Simulation summary

1. La2RuNi3 intermetallic [R-3m, #166], zirconium atom occupying a lanthanum lattice site, 1 out of 8: r²SCAN+SOC substitution energy -0.12 eV
2. Sc12FeAl3 intermetallic [P4/mmm, #123], manganese atom occupying a scandium lattice site (site 2 of 5), 1 out of 24: MACE-MPA-0 (machine-learned potential) substitution energy 0.38 eV
3. Ag5Au3O8 (silver gold oxide) [P-1, #2]: MACE-MPA-0 (machine-learned potential) shear modulus (Hill average) 18.04 GPa, Young's modulus (Hill average) 48.24 GPa, highest zone-centre vibration of the computed cell 532.4 cm⁻¹, energy of mixing from AuO and AgO in the C2/c structure -9.025 meV/atom, Poisson's ratio (Hill average) 0.337, longitudinal speed of sound in a polycrystal 2.981 km/s
4. ScGa intermetallic [Cmcm, #63], (100) surface plane, thickness t = 15.8 Å: HISS (remark: doubtful: it includes the strain energy of another functional's geometry) surface energy 1.71 J/m2
5. Sc2ZnSnN4 (scandium zinc tin nitride) [Pm, #6], neutral tin-site vacancy, supercell of 32 atoms: DFT-PBEsol (remark: doubtful) net spin moment of the cell 4 μB
6. CuAlSSe [Cc, #9], (010) surface plane, thickness t = 3.8 Å: DFT-PBEsol surface energy 0.45 J/m2
7. BaCuBiSe3 (barium copper bismuth selenide) [P2_1/m, #11]: DFT-PBEsol calculated band gap 0.60 eV
8. La2Pt4AlSi3 (lanthanum platinum aluminum silicide) [C222, #21], neutral interstitial silicon, supercell of 30 atoms: GAM density of states within about 0.4 eV of the Fermi level 0.478 states/eV per atom
9. MgB2F8 [C2/m]: SevenNet-l3i5+D3(BJ) (machine-learned potential) shear modulus (Hill average) 18.08 GPa, Young's modulus (Hill average) 43.39 GPa, Poisson's ratio (Hill average) 0.200
10. La2AuP2O [C2/m, #12]: DFT (r2SCAN) shortest distance between two atoms 2.216 Å
11. Ag12CuIn3 intermetallic [P4/mmm, #123], neutral oxygen interstitial, supercell size: 32 atoms, reference: pure elements: DFT (r2SCAN) formation energy -0.54 eV
12. LuCuO2 (lutetium copper oxide) [P6_3/mmc, #194], neutral copper on the lutetium site, supercell size: 32 atoms, reference: pure elements: hybrid DFT (HSE06) formation energy 9.50 eV